PBEsol+DMFT predicts that the (11-20) surface of TiCo2P2 in P-3m1 (5.4 Å film) has a maximum PM-phase persistent d-shell moment of 0.383 μ_B, a largest unscreened (instantaneous) d-shell local moment of 1.635 μ_B and a m*/m_band of 1.457.

RS-DDH predicts that substitutional Sn on the Al site (site 4 of 5) in ordered In₀.₃₇₅Al₀.₆₂₅N in Cm (on 1 of 10 sublattice sites) (remark: doubtful) has a net spin magnetisation per cell of 0.500 μ_B and a largest on-site spin moment of 0.075 μ_B.

SCAN gives a neutral In-on-Mg antisite (site 3 of 3) in InMg₅ in Cmmm (supercell size: 36 atoms) a density of states N(E) averaged over approximately EF ± 0.4 eV of 0.414 states/eV per atom.

r2SCAN gives a slab cut parallel to the (001) plane of CuNi (roughly 12 angstroms thick) an electron work function of 4.8 eV.

PBEsol predicts that the (100) Sn₃Pd₂Mg₈ surface in Cmmm (8.7 Å thick) (remark: doubtful) has a density of states N(E) averaged over approximately EF ± 0.2 eV of 0.370 states/eV per atom.

HSE06 predicts that substitutional Cu on the Ga site (6-fold site) in Ga₂Ca₂O₅ in Ima2 (on 1 of 8 sublattice sites) has a calculated max. energy gap near EF of 2.422 eV and a calculated E_LUMO − E_HOMO of 2.422 eV.

TM predicts that substitutional Si on the Ge site in AgMg₂BaGe in I4mm (on 1 of 5 sublattice sites) has a density of states N(E) averaged over approximately EF ± 0.4 eV of 0.457 states/eV per atom.

PBEsol predicts that GaAuZr in F4̄3m (remark: doubtful) has a reciprocal of the direction-averaged inverse hole effective mass of 0.273 m0.

r2SCAN gives the (110) SnRuVTi surface in F4̄3m (11.1 Å thick) an electron work function of 4.3 eV.

r2SCAN gives Ir substituting for Mg in MgLa2GeO6 in R-3 (1 in 4) a net spin magnetisation per cell of 1 μ_B and a largest on-site spin moment of 0.637 μ_B.

HSE06 gives the (110) surface of triclinic CuWO4 in P-1 (10.3 Å film) (remark: not the ground state; doubtful: two programs disagree under PBEsol) a total magnetic moment per atom of 0.2 μB per atom.

PBEsol gives substitutional Rh on the Fe site in GaCo₂Fe in Fm3̄m (on 1 of 8 sublattice sites) a substitution energy of 0.7 eV.